Simulation summary

FeBeB (Cmcm) | DFT (r2SCAN) | ρ 5.24 g/cm^3 | energy above the convex hull of competing phases 47 meV/atom | E_coh 5.10 eV per atom | density of states at the Fermi level 0.26 per eV per atom
Zr3Tc2Zn (P4/mmm) | DFT (r2SCAN) | ρ 8.21 g/cm^3 | energy above the convex hull of competing phases 1 meV/atom | E_coh 5.59 eV per atom | density of states at the Fermi level 0.73 per eV per atom